| Crystal | Case | Theory | Remark | Initial-state Zn 1s binding-energy shift (relative to its element's mean in the defect-free film) [eV] | Initial-state Zn 1s binding-energy shift (relative to the same atom without the defect) [eV] |
|---|---|---|---|---|---|
| amorphous InGaZnO4 with a low mass density of 5.53 g cm⁻³ | Zn atom (bonded to 4 O and 1 H; to 4 O without the defect; 2.19 Å from the defect) at interstitial H (charge -1; as H on metal; nearest metals Zn at 1.7 Å, Ga at 1.8 Å, Zn at 2.2 Å, Ga at 2.9 Å and Ga at 3.1 Å) | DFT (r2SCAN) | not checked against measurements; a learned potential made the glass; usually not the lowest form at this charge; without the cell's charged background, about 0.2 eV higher per unit of positive charge; with the core hole its sign may differ | 0.11 | -0.04 |
| amorphous In-Zn oxide (In:Zn = 1:5) | Zn atom (bonded to 4 O; 3.99 Å from the defect) at interstitial H (charge +1; as a hydroxyl; nearest metals Zn at 2.4 Å, Zn at 2.4 Å, Zn at 2.4 Å, Zn at 2.5 Å and Zn at 2.5 Å) | DFT (r2SCAN) | not checked against measurements; a learned potential made the glass; without the cell's charged background, about 0.2 eV higher per unit of positive charge; with the core hole its sign may differ | -0.32 | -0.02 |
| amorphous In-Ga-Zn-O (In:Ga:Zn = 1:1:4) | Zn atom (bonded to 4 O; 3.59 Å from the defect) at an O vacancy holding one H (charge +1; as H on metal; the missing O was bonded to 2 Ga and 1 Zn; nearest metals Zn at 1.9 Å, Ga at 1.9 Å, Ga at 1.9 Å, Ga at 3.2 Å and Ga at 3.4 Å) | DFT (r2SCAN) | not checked against measurements; a learned potential made the glass; without the cell's charged background, about 0.2 eV higher per unit of positive charge; with the core hole its sign may differ | -0.03 | 0.04 |
| amorphous In-Zn oxide (In:Zn = 1:3) | Zn atom (bonded to 5 O; 3.91 Å from the defect) at interstitial H (charge +1; as a hydroxyl; nearest metals Zn at 2.1 Å, Zn at 2.4 Å, In at 2.6 Å, In at 2.7 Å and Zn at 2.7 Å) | DFT (r2SCAN) | not checked against measurements; a learned potential made the glass; includes a lasting rearrangement of the glass; without the cell's charged background, about 0.2 eV higher per unit of positive charge; with the core hole its sign may differ | -0.22 | 0.20 |
| amorphous Ga-Zn oxide (Ga:Zn = 1:5) | Zn atom (bonded to 4 O; 2.57 Å from the defect) at interstitial H (charge -1; as a hydroxyl; nearest metals Zn at 2.5 Å, Zn at 2.6 Å, Zn at 2.7 Å, Zn at 3.0 Å and Zn at 3.0 Å) | DFT (r2SCAN) | not checked against measurements; a learned potential made the glass; it may ionize in a larger cell; metals trap two of the electrons, and in HSE06 such forms are almost never as stable as charge +1; without the cell's charged background, about 0.2 eV higher per unit of positive charge; with the core hole its sign may differ | 0.02 | 0.22 |
| amorphous In-Ga-Zn oxide (In:Ga:Zn = 1:3:2) | Zn atom (bonded to 5 O; 3.44 Å from the defect) at an O vacancy holding one H (charge -1; as H on metal; the missing O was bonded to 3 Ga; nearest metals Ga at 1.6 Å, Ga at 1.8 Å, Ga at 2.1 Å, Ga at 3.4 Å and Ga at 3.6 Å) | DFT (r2SCAN) | not checked against measurements; a learned potential made the glass; metals trap two of the electrons, and in HSE06 such forms are almost never as stable as charge +1; without the cell's charged background, about 0.2 eV higher per unit of positive charge; with the core hole its sign may differ | -0.15 | -0.03 |
| amorphous Ga-Zn mixed oxide with a molar Ga-to-Zn ratio of 1:2 | Zn atom (bonded to 4 O; 2.49 Å from the defect) at interstitial H (charge +1; as a hydroxyl; nearest metals Zn at 2.5 Å, Zn at 2.5 Å, Zn at 2.7 Å, Zn at 2.9 Å and Zn at 3.2 Å) | DFT (r2SCAN) | not checked against measurements; a learned potential made the glass; includes a lasting rearrangement of the glass; without the cell's charged background, about 0.2 eV higher per unit of positive charge; with the core hole its sign may differ | 0.13 | -0.14 |
| amorphous In-Ga-Zn-O (In:Ga:Zn = 4:1:1) | Zn atom (bonded to 4 O; 2.60 Å from the defect) at interstitial H (charge -1; as a hydroxyl; nearest metals In at 2.4 Å, Zn at 2.6 Å, In at 2.8 Å, In at 2.8 Å and In at 3.1 Å) | DFT (r2SCAN) | not checked against measurements; a learned potential made the glass; metals trap two of the electrons, and in HSE06 such forms are almost never as stable as charge +1; includes a lasting rearrangement of the glass; without the cell's charged background, about 0.2 eV higher per unit of positive charge; with the core hole its sign may differ | -0.16 | -0.13 |
| amorphous In-Ga-Zn oxide (In:Ga:Zn = 1:3:6) | Zn atom (with a share of the trapped electrons; neighbours O at 1.94, 1.94 and 2.37 Å; nearest metal Ga at 2.36 Å; 1.82 Å from the defect) at an O vacancy holding one H (charge -1; as H on metal; the missing O was bonded to 2 Ga and 2 Zn; nearest metals Ga at 1.3 Å, Zn at 1.8 Å, Zn at 2.0 Å, Zn at 3.1 Å and Ga at 3.6 Å) | DFT (r2SCAN) | not checked against measurements; a learned potential made the glass; metals trap two of the electrons, and in HSE06 such forms are almost never as stable as charge +1; includes a lasting rearrangement of the glass; without the cell's charged background, about 0.2 eV higher per unit of positive charge; with the core hole its sign may differ | 0.92 | 0.56 |
| amorphous In-Ga-Zn-O (In:Ga:Zn = 5:1:6) | Zn atom (bonded to 5 O; 3.82 Å from the defect) at an O vacancy holding two H (charge 0; as two H on metals; the missing O was bonded to 2 In and 1 Ga; nearest metals Ga at 1.8 Å, In at 2.1 Å, Zn at 3.0 Å, In at 3.2 Å and Zn at 3.4 Å) | DFT (r2SCAN) | not checked against measurements; a learned potential made the glass; includes a lasting rearrangement of the glass; with the core hole its sign may differ | -0.07 | 0.10 |
| amorphous In-Ga-Zn-O (In:Ga:Zn = 1:4:1) | Zn atom (bonded to 5 O; 2.92 Å from the defect) at an O vacancy holding one H (charge +1; as H on metal; the missing O was bonded to 3 Ga; nearest metals Ga at 1.8 Å, Ga at 2.0 Å, Ga at 2.2 Å, Ga at 3.1 Å and Zn at 3.1 Å) | DFT (r2SCAN) | not checked against measurements; a learned potential made the glass; without the cell's charged background, about 0.2 eV higher per unit of positive charge; with the core hole its sign may differ | -0.10 | 0.03 |
| amorphous In-Ga-Zn-O (In:Ga:Zn = 1:1:2) | Zn atom (bonded to 4 O; 3.77 Å from the defect) at interstitial H (charge +1; as a hydroxyl; nearest metals Zn at 2.4 Å, Zn at 2.6 Å, Zn at 2.9 Å, In at 2.9 Å and In at 3.4 Å) | DFT (r2SCAN) | not checked against measurements; a learned potential made the glass; without the cell's charged background, about 0.2 eV higher per unit of positive charge; with the core hole its sign may differ | -0.32 | 0.08 |
| amorphous In-Ga-Zn oxide (In:Ga:Zn = 2:3:1) | Zn atom (neighbours O at 1.93, 2.12 and 2.18 Å; H at 1.56 Å; nearest metal Ga at 3.01 Å; 1.56 Å from the defect) at interstitial H (charge -1; as H on metal; nearest metals Zn at 1.6 Å, Ga at 2.6 Å, Ga at 2.7 Å, Ga at 3.1 Å and Ga at 3.1 Å) | DFT (r2SCAN) | not checked against measurements; a learned potential made the glass; usually not the lowest form at this charge; without the cell's charged background, about 0.2 eV higher per unit of positive charge; with the core hole its sign may differ | 0.44 | -0.15 |
| amorphous In-Ga-Zn oxide (In:Ga:Zn = 2:2:1) | Zn atom (bonded to 4 O; 3.35 Å from the defect) at interstitial H (charge +1; as a hydroxyl; nearest metals Ga at 2.2 Å, Ga at 2.5 Å, Ga at 2.7 Å, In at 2.8 Å and Ga at 3.3 Å) | DFT (r2SCAN) | not checked against measurements; a learned potential made the glass; without the cell's charged background, about 0.2 eV higher per unit of positive charge; with the core hole its sign may differ | 0.07 | 0.11 |
| amorphous In-Ga-Zn-O (In:Ga:Zn = 1:2:1) | Zn atom (bonded to 4 O; 2.37 Å from the defect) at an O vacancy (charge +2; the missing O was bonded to 1 Ga and 3 Zn; nearest metals Zn at 2.2 Å, Zn at 2.4 Å, Ga at 2.7 Å, Zn at 2.9 Å and In at 3.5 Å) | DFT (r2SCAN) | not checked against measurements; a learned potential made the glass; without the cell's charged background, about 0.2 eV higher per unit of positive charge; with the core hole its sign may differ | -0.28 | -0.06 |
| amorphous In-Ga-Zn-O (In:Ga:Zn = 2:1:1) | Zn atom (bonded to 4 O; 3.22 Å from the defect) at an O vacancy holding two H (charge 0; as two H on metals; the missing O was bonded to 2 In and 2 Zn; nearest metals Zn at 2.0 Å, In at 2.1 Å, In at 2.2 Å, Zn at 2.5 Å and Zn at 3.4 Å) | DFT (r2SCAN) | not checked against measurements; a learned potential made the glass; with the core hole its sign may differ | 0.06 | 0.19 |
| amorphous Ga-Zn oxide (Ga:Zn = 1:1) | Zn atom (bonded to 4 O; 3.40 Å from the defect) at interstitial H (charge -1; as a hydroxyl; nearest metals Ga at 2.4 Å, Zn at 2.4 Å, Ga at 2.7 Å, Ga at 2.8 Å and Ga at 2.8 Å) | DFT (r2SCAN) | not checked against measurements; a learned potential made the glass; metals trap two of the electrons, and in HSE06 such forms are almost never as stable as charge +1; includes a lasting rearrangement of the glass; without the cell's charged background, about 0.2 eV higher per unit of positive charge; with the core hole its sign may differ | 0.28 | 0.19 |
| amorphous In-Ga-Zn oxide (In:Ga:Zn = 4:2:3) | Zn atom (bonded to 5 O; 3.94 Å from the defect) at an O vacancy holding one H (charge -1; as H on metal; the missing O was bonded to 1 In, 1 Ga and 2 Zn; nearest metals Zn at 1.6 Å, In at 2.0 Å, In at 2.2 Å, Zn at 2.3 Å and Ga at 3.0 Å) | DFT (r2SCAN) | not checked against measurements; a learned potential made the glass; it may ionize in a larger cell; metals trap two of the electrons, and in HSE06 such forms are almost never as stable as charge +1; without the cell's charged background, about 0.2 eV higher per unit of positive charge; with the core hole its sign may differ | 0.02 | 0.00 |
| amorphous In-Zn mixed oxide with a molar In-to-Zn ratio of 1:2 | Zn atom (bonded to 4 O; 3.58 Å from the defect) at interstitial H (charge -1; as a hydroxyl; nearest metals Zn at 2.5 Å, Zn at 2.5 Å, In at 2.5 Å, Zn at 2.6 Å and Zn at 2.8 Å) | DFT (r2SCAN) | not checked against measurements; a learned potential made the glass; metals trap two of the electrons, and in HSE06 such forms are almost never as stable as charge +1; without the cell's charged background, about 0.2 eV higher per unit of positive charge; with the core hole its sign may differ | 0.25 | -0.39 |
| amorphous In-Ga-Zn-O (In:Ga:Zn = 3:1:2) | Zn atom (bonded to 4 O; 3.03 Å from the defect) at an O vacancy (charge +2; the missing O was bonded to 1 In, 1 Ga and 2 Zn; nearest metals Ga at 1.9 Å, In at 2.4 Å, Zn at 2.4 Å, Zn at 2.9 Å and Zn at 3.0 Å) | DFT (r2SCAN) | not checked against measurements; a learned potential made the glass; includes a lasting rearrangement of the glass; without the cell's charged background, about 0.2 eV higher per unit of positive charge; with the core hole its sign may differ | 0.04 | 0.23 |
| amorphous In-Ga-Zn-O (In:Ga:Zn = 2:1:3) | Zn atom (bonded to 4 O; 3.58 Å from the defect) at an O vacancy holding one H (charge -1; as H on metal; the missing O was bonded to 1 In and 2 Zn; nearest metals Zn at 1.9 Å, Zn at 2.2 Å, In at 2.4 Å, In at 2.8 Å and Zn at 3.1 Å) | DFT (r2SCAN) | not checked against measurements; a learned potential made the glass; it may ionize in a larger cell; metals trap two of the electrons, and in HSE06 such forms are almost never as stable as charge +1; without the cell's charged background, about 0.2 eV higher per unit of positive charge; with the core hole its sign may differ | 0.15 | -0.14 |
| amorphous In-Ga-Zn-O (In:Ga:Zn = 3:1:1) | Zn atom (bonded to 5 O; to 4 O without the defect; 2.97 Å from the defect) at interstitial H (charge -1; as a hydroxyl; nearest metals Ga at 2.4 Å, Zn at 2.7 Å, Ga at 2.8 Å, Zn at 2.8 Å and Zn at 3.0 Å) | DFT (r2SCAN) | not checked against measurements; a learned potential made the glass; it may ionize in a larger cell; metals trap two of the electrons, and in HSE06 such forms are almost never as stable as charge +1; includes a lasting rearrangement of the glass; without the cell's charged background, about 0.2 eV higher per unit of positive charge; with the core hole its sign may differ | 0.26 | 0.09 |
| amorphous In-Zn oxide (In:Zn = 1:1) | Zn atom (bonded to 4 O; 3.30 Å from the defect) at an O vacancy holding one H (charge +1; as H on metal; the missing O was bonded to 1 In and 3 Zn; nearest metals Zn at 1.9 Å, Zn at 2.0 Å, Zn at 2.1 Å, Zn at 2.7 Å and In at 3.0 Å) | DFT (r2SCAN) | not checked against measurements; a learned potential made the glass; includes a lasting rearrangement of the glass; without the cell's charged background, about 0.2 eV higher per unit of positive charge; with the core hole its sign may differ | 0.14 | 0.02 |
| amorphous In-Ga-Zn-O (In:Ga:Zn = 5:1:3) | Zn atom (bonded to 4 O; 3.86 Å from the defect) at interstitial H (charge -1; as H on metal; nearest metals In at 1.8 Å, Zn at 1.9 Å, In at 2.7 Å, Zn at 2.8 Å and Zn at 3.6 Å) | DFT (r2SCAN) | not checked against measurements; a learned potential made the glass; usually not the lowest form at this charge; without the cell's charged background, about 0.2 eV higher per unit of positive charge; with the core hole its sign may differ | -0.09 | -0.06 |